Task: estimate the AMSET without the carriers' screening of phonons (r2SCAN's bands fitted to HSE06's, with spin-orbit coupling) result for orthorhombic Cd4TeS3 in Pmn2_1, orthorhombic.
Answer: hole mobility at 600 K (AMSET) 6 cm²/Vs, AMSET power factor S²σ at optimal hole doping at 600 K 4.6 μW/(cm K²), AMSET thermopower at 600 K for 10¹⁹ cm⁻³ hole doping 414 μV K⁻¹, p-type zT_max at 600 K for an assumed κ_lat 0.23, AMSET hole mobility along the second-best axis at 600 K 4 cm²/Vs and hole POP scattering rate at 600 K (undoped crystal) 240.8 per ps

Task: estimate the AMSET without the carriers' screening of phonons (r2SCAN's bands fitted to HSE06's, with spin-orbit coupling) result for monoclinic Cu2Al2Se3S in C2, monoclinic.
Answer: hole mobility at 600 K (AMSET) 14 cm²/Vs, AMSET power factor S²σ at optimal hole doping at 600 K 13.2 μW/(cm K²), AMSET thermopower at 600 K for 10¹⁹ cm⁻³ hole doping 433 μV K⁻¹, p-type zT_max at 600 K for an assumed κ_lat 0.45, AMSET hole mobility along the second-best axis at 600 K 12 cm²/Vs and hole POP scattering rate at 600 K (undoped crystal) 110.2 per ps

Q: What does AMSET without the carriers' screening of phonons (r2SCAN's bands fitted to HSE06's, with spin-orbit coupling) give for MgCd7O8 in P3m1?
A: The hole mobility at 600 K (AMSET) is 3 cm²/Vs, the AMSET power factor S²σ at optimal hole doping at 600 K is 6.2 μW/(cm K²), the AMSET thermopower at 600 K for 10¹⁹ cm⁻³ hole doping is 514 μV K⁻¹, the p-type zT_max at 600 K for an assumed κ_lat is 0.30, the AMSET hole mobility along the second-best axis at 600 K is 3 cm²/Vs and the hole POP scattering rate at 600 K (undoped crystal) is 245.8 per ps.

Q: What does AMSET without the carriers' screening of phonons (r2SCAN's bands fitted to HSE06's, with spin-orbit coupling) give for half-Heusler NbCoSn?
A: The hole mobility at 600 K (AMSET) is 24 cm²/Vs, the AMSET power factor S²σ at optimal hole doping at 600 K is 128.5 μW/(cm K²), the AMSET thermopower at 600 K for 10¹⁹ cm⁻³ hole doping is 594 μV K⁻¹, the p-type zT_max at 600 K for an assumed κ_lat is 2.74, the AMSET hole mobility along the second-best axis at 600 K is 24 cm²/Vs and the hole POP scattering rate at 600 K (undoped crystal) is 58.6 per ps.

Task: estimate the AMSET without the carriers' screening of phonons (r2SCAN's bands fitted to HSE06's, with spin-orbit coupling) result for 15R-zinc sulphide in R3m, rhombohedral.
Answer: hole mobility at 600 K (AMSET) 8 cm²/Vs, AMSET power factor S²σ at optimal hole doping at 600 K 10.4 μW/(cm K²), AMSET thermopower at 600 K for 10¹⁹ cm⁻³ hole doping 447 μV K⁻¹, p-type zT_max at 600 K for an assumed κ_lat 0.40, AMSET hole mobility along the second-best axis at 600 K 9 cm²/Vs and hole POP scattering rate at 600 K (undoped crystal) 185.4 per ps

Task: estimate the AMSET without the carriers' screening of phonons (r2SCAN's bands fitted to HSE06's, with spin-orbit coupling) result for monoclinic Cd2ZnTe3 in Cc, monoclinic.
Answer: hole mobility at 600 K (AMSET) 28 cm²/Vs, AMSET power factor S²σ at optimal hole doping at 600 K 12.5 μW/(cm K²), AMSET thermopower at 600 K for 10¹⁹ cm⁻³ hole doping 370 μV K⁻¹, p-type zT_max at 600 K for an assumed κ_lat 0.51, AMSET hole mobility along the second-best axis at 600 K 28 cm²/Vs and hole POP scattering rate at 600 K (undoped crystal) 107.9 per ps

Task: estimate the AMSET without the carriers' screening of phonons (r2SCAN's bands fitted to HSE06's, with spin-orbit coupling) result for rhombohedral CaPb3Te4 in R-3m, rhombohedral (temperature: 600, bands: hse06, carriers: holes, doping: 19).
Answer: hole mobility at 600 K (AMSET) 76 cm²/Vs, AMSET hole mobility along the second-best axis at 600 K 105 cm²/Vs, polar optical phonon (POP) fraction of intrinsic hole scattering at 600 K 99 %, hole POP scattering rate at 600 K (undoped crystal) 123.5 per ps, hole drift mobility μ computed using AMSET at a carrier density of 10¹⁹ cm⁻³ and 600 K 57 cm²/Vs and AMSET-predicted p-type electrical conductivity at a carrier density of 10¹⁹ cm⁻³ and T = 600 K 91 S/cm

Task: estimate the AMSET without the carriers' screening of phonons (r2SCAN's bands fitted to HSE06's, with spin-orbit coupling) result for monoclinic Cu2Al2TeSe3 in C2, monoclinic.
Answer: hole mobility at 600 K (AMSET) 21 cm²/Vs, AMSET power factor S²σ at optimal hole doping at 600 K 15.7 μW/(cm K²), AMSET thermopower at 600 K for 10¹⁹ cm⁻³ hole doping 427 μV K⁻¹, p-type zT_max at 600 K for an assumed κ_lat 0.57, AMSET hole mobility along the second-best axis at 600 K 20 cm²/Vs and hole POP scattering rate at 600 K (undoped crystal) 85.4 per ps

Task: estimate the AMSET without the carriers' screening of phonons (r2SCAN's bands fitted to HSE06's, with spin-orbit coupling) result for tetragonal AgCuInGaTe4 in I-4, tetragonal.
Answer: hole mobility at 600 K (AMSET) 78 cm²/Vs, AMSET thermopower at 600 K for 10¹⁹ cm⁻³ hole doping 342 μV K⁻¹, AMSET hole mobility along the second-best axis at 600 K 75 cm²/Vs, hole POP scattering rate at 600 K (undoped crystal) 44.2 per ps, polar optical phonon (POP) fraction of intrinsic hole scattering at 600 K 90 % and AMSET-predicted p-type electrical conductivity at a carrier density of 10¹⁹ cm⁻³ and T = 600 K 94 S/cm

Q: What does AMSET without the carriers' screening of phonons (r2SCAN's bands fitted to HSE06's, with spin-orbit coupling) give for CuIn5Te8 in P-42m?
A: The hole mobility at 600 K (AMSET) is 31 cm²/Vs, the AMSET power factor S²σ at optimal hole doping at 600 K is 7.8 μW/(cm K²), the AMSET thermopower at 600 K for 10¹⁹ cm⁻³ hole doping is 307 μV K⁻¹, the p-type zT_max at 600 K for an assumed κ_lat is 0.29, the AMSET hole mobility along the second-best axis at 600 K is 37 cm²/Vs and the hole POP scattering rate at 600 K (undoped crystal) is 90.9 per ps.

Task: estimate the AMSET without the carriers' screening of phonons (r2SCAN's bands fitted to HSE06's, with spin-orbit coupling) result for orthorhombic RbAs in P2_12_12_1, orthorhombic.
Answer: hole mobility at 600 K (AMSET) 2 cm²/Vs, AMSET power factor S²σ at optimal hole doping at 600 K 5.2 μW/(cm K²), AMSET thermopower at 600 K for 10¹⁹ cm⁻³ hole doping 502 μV K⁻¹, p-type zT_max at 600 K for an assumed κ_lat 0.26, AMSET hole mobility along the second-best axis at 600 K 1 cm²/Vs and hole POP scattering rate at 600 K (undoped crystal) 546.0 per ps

Task: estimate the AMSET without the carriers' screening of phonons (r2SCAN's bands fitted to HSE06's, with spin-orbit coupling) result for 10H-silicon carbide in P3m1, trigonal.
Answer: hole mobility at 600 K (AMSET) 37 cm²/Vs, AMSET power factor S²σ at optimal hole doping at 600 K 18.2 μW/(cm K²), AMSET thermopower at 600 K for 10¹⁹ cm⁻³ hole doping 454 μV K⁻¹, p-type zT_max at 600 K for an assumed κ_lat 0.75, AMSET hole mobility along the second-best axis at 600 K 47 cm²/Vs and hole POP scattering rate at 600 K (undoped crystal) 24.0 per ps

Q: What does AMSET without the carriers' screening of phonons (r2SCAN's bands fitted to HSE06's, with spin-orbit coupling) give for rhombohedral Mg2TeSe in R3m, rhombohedral?
A: The hole mobility at 600 K (AMSET) is 12 cm²/Vs, the AMSET power factor S²σ at optimal hole doping at 600 K is 4.1 μW/(cm K²), the AMSET thermopower at 600 K for 10¹⁹ cm⁻³ hole doping is 364 μV K⁻¹, the p-type zT_max at 600 K for an assumed κ_lat is 0.22, the AMSET hole mobility along the second-best axis at 600 K is 18 cm²/Vs and the hole POP scattering rate at 600 K (undoped crystal) is 195.9 per ps.

Task: estimate the AMSET without the carriers' screening of phonons (r2SCAN's bands fitted to HSE06's, with spin-orbit coupling) result for tetragonal AgZn2GaSe4 in I-42m, tetragonal.
Answer: hole mobility at 600 K (AMSET) 13 cm²/Vs, AMSET power factor S²σ at optimal hole doping at 600 K 11.0 μW/(cm K²), AMSET thermopower at 600 K for 10¹⁹ cm⁻³ hole doping 424 μV K⁻¹, p-type zT_max at 600 K for an assumed κ_lat 0.47, AMSET hole mobility along the second-best axis at 600 K 13 cm²/Vs and hole POP scattering rate at 600 K (undoped crystal) 146.3 per ps

Task: estimate the AMSET without the carriers' screening of phonons (r2SCAN's bands fitted to HSE06's, with spin-orbit coupling) result for Na2PtO2 in Immm.
Answer: hole mobility at 600 K (AMSET) 1 cm²/Vs, AMSET power factor S²σ at optimal hole doping at 600 K 5.4 μW/(cm K²), AMSET thermopower at 600 K for 10¹⁹ cm⁻³ hole doping 640 μV K⁻¹, p-type zT_max at 600 K for an assumed κ_lat 0.30, AMSET hole mobility along the second-best axis at 600 K 0.0 cm²/Vs and hole POP scattering rate at 600 K (undoped crystal) 830.4 per ps

Q: What does AMSET without the carriers' screening of phonons (r2SCAN's bands fitted to HSE06's, with spin-orbit coupling) give for Sr3Rh(CN)3 in P63/m?
A: The hole mobility at 600 K (AMSET) is 0.0 cm²/Vs, the AMSET power factor S²σ at optimal hole doping at 600 K is 2.4 μW/(cm K²), the AMSET thermopower at 600 K for 10¹⁹ cm⁻³ hole doping is 608 μV K⁻¹, the p-type zT_max at 600 K for an assumed κ_lat is 0.14, the AMSET hole mobility along the second-best axis at 600 K is 0.0 cm²/Vs and the hole POP scattering rate at 600 K (undoped crystal) is 885.2 per ps.